DFT results

Calculations on the complex formed by sodium at the zinc position and sodium at the zinc position (NaZn–NaZn) in zincite (zinc monoxide) (charge -1, spin 1/2, about Cs symmetry, nucleus: Na with 4 O at 2.14 to 2.27 Å, part of the defect, 2.27 Å from the atom with the most spin) with r²SCAN on HSE06 geometries (remark: the isotropic part lacks core polarization) yield a ²³Na isotropic hyperfine coupling constant of -6.68 MHz and a ²³Na axial hyperfine parameter b (with A∥ = a + 2b) of 1.33 MHz.